First-principles data

Ba2AgScO4 in P4/mmm
functional: full matrix elements in PBEsol, on HSE06's bands
electron mobility μe (full matrix elements): 10 cm²/Vs

TlHoSe2 in R-3m
functional: full matrix elements in PBEsol, on HSE06's bands
electron mobility μe (full matrix elements): 20 cm²/Vs

AgZn2InSe4 in I-42m, carriers: electrons
functional: full matrix elements in PBEsol, on HSE06's bands
electron mobility μe (full matrix elements): 1300 cm²/Vs

CdI2-type SiS2 in P-3m1, carriers: electrons
functional: full matrix elements in PBEsol, on HSE06's bands
electron mobility μe (full matrix elements): 120 cm²/Vs

2H-MoSe2, carriers: electrons
functional: full matrix elements in PBEsol, on HSE06's bands
electron mobility μe (full matrix elements): 82 cm²/Vs

chalcopyrite CuGaS2, carriers: both
functional: full matrix elements in PBEsol, on HSE06's bands
electron mobility μe (full matrix elements): 900 cm²/Vs
full-matrix-element hole mobility: 100 cm²/Vs

BaAg2O2 in I41/amd, carriers: electrons
functional: full matrix elements in PBEsol, on HSE06's bands
electron mobility μe (full matrix elements): 14 cm²/Vs

BaBi2O6 in P-31m
functional: full matrix elements in PBEsol, on HSE06's bands
electron mobility μe (full matrix elements): 50 cm²/Vs

BaMgZnP2 in P3m1, carriers: electrons
functional: full matrix elements in PBEsol, on HSE06's bands
electron mobility μe (full matrix elements): 74 cm²/Vs

BSe in P-3m1, carriers: electrons
functional: full matrix elements in PBEsol, on HSE06's bands
electron mobility μe (full matrix elements): 470 cm²/Vs

BeP2 in P21, carriers: electrons
functional: full matrix elements in PBEsol, on HSE06's bands
electron mobility μe (full matrix elements): 550 cm²/Vs

GaAlSb2 in P-4m2, carriers: electrons
functional: full matrix elements in PBEsol, on HSE06's bands
electron mobility μe (full matrix elements): 1300 cm²/Vs

tetragonal AgI, carriers: both
functional: full matrix elements in PBEsol, on HSE06's bands
electron mobility μe (full matrix elements): 130 cm²/Vs
full-matrix-element hole mobility: 46 cm²/Vs

cubic BAs in F-43m, carriers: electrons
functional: full matrix elements in PBEsol, on HSE06's bands
electron mobility μe (full matrix elements): 1600 cm²/Vs

AlTe in R3m, carriers: electrons
functional: full matrix elements in PBEsol, on HSE06's bands
electron mobility μe (full matrix elements): 170 cm²/Vs

2H-SiC, carriers: both
functional: full matrix elements in PBEsol, on HSE06's bands
electron mobility μe (full matrix elements): 1700 cm²/Vs
full-matrix-element hole mobility: 140 cm²/Vs

1T-SnSe2 in P-3m1
functional: full matrix elements in PBEsol, on HSE06's bands
electron mobility μe (full matrix elements): 90 cm²/Vs

CdZnSeS in R3m
functional: full matrix elements in PBEsol, on HSE06's bands
electron mobility μe (full matrix elements): 590 cm²/Vs

WSeS in R3m, carriers: electrons
functional: full matrix elements in PBEsol, on HSE06's bands
remark: not converged
electron mobility μe (full matrix elements): 590 cm²/Vs

GaS in R3m, carriers: electrons
functional: full matrix elements in PBEsol, on HSE06's bands
electron mobility μe (full matrix elements): 130 cm²/Vs

TlYSe2 in R-3m, carriers: electrons
functional: full matrix elements in PBEsol, on HSE06's bands
electron mobility μe (full matrix elements): 12 cm²/Vs

Si2BP in I-42d
functional: full matrix elements in PBEsol, on HSE06's bands
electron mobility μe (full matrix elements): 1000 cm²/Vs

Ge5S6 in F-43m, carriers: both
functional: full matrix elements in PBEsol, on HSE06's bands
electron mobility μe (full matrix elements): 530 cm²/Vs

CuAlS2 in P-4m2, carriers: electrons
functional: full matrix elements in PBEsol, on HSE06's bands
electron mobility μe (full matrix elements): 570 cm²/Vs

3R-CuGaO2, carriers: electrons
functional: full matrix elements in PBEsol, on HSE06's bands
electron mobility μe (full matrix elements): 250 cm²/Vs

Na2PtH4 in I4/mmm, carriers: electrons
functional: full matrix elements in PBEsol, on HSE06's bands
electron mobility μe (full matrix elements): 36 cm²/Vs

Cd2P2Se6 in R-3
functional: full matrix elements in PBEsol, on HSE06's bands
electron mobility μe (full matrix elements): 230 cm²/Vs

TlYTe2 in R-3m, carriers: electrons
functional: full matrix elements in PBEsol, on HSE06's bands
electron mobility μe (full matrix elements): 36 cm²/Vs

BeAlPTe in R3m, carriers: electrons
functional: full matrix elements in PBEsol, on HSE06's bands
electron mobility μe (full matrix elements): 480 cm²/Vs

TlPrTe2 in R-3m, carriers: electrons
functional: full matrix elements in PBEsol, on HSE06's bands
electron mobility μe (full matrix elements): 53 cm²/Vs